First-principles data

Compound & Case & Functional & Remark & Isotropic part of the ²⁹Si hyperfine tensor [MHz] & ²⁹Si anisotropic hyperfine parameter b (with A∥ = a + 2b) [MHz] \\
\hline
4H-silicon carbide & complex of substitutional Mg on the Si site and substitutional B on the Si site, 4H polytype, charge 0, spin 3/2, on the quasi-cubic site of Si and the quasi-cubic site of Si, about C1 symmetry, nucleus: Si with 4 C at 1.85 to 1.88 Å, 5.08 Å from the atom with the most spin & PBEsol on HSE06 geometries & the ground state is unsure; the isotropic part lacks core polarization & 6.19 & -0.43 \\
diamond cubic silicon & complex of interstitial Li and substitutional Pt, charge 0, spin 1/2, about C1 symmetry, nucleus: Si with 4 Si at 2.35 to 2.36 Å, 3.86 Å from the atom with the most spin, mean of 2 alike & HSE06 & the ground state is unsure; the isotropic part lacks core polarization & -24.1 & -3.64 \\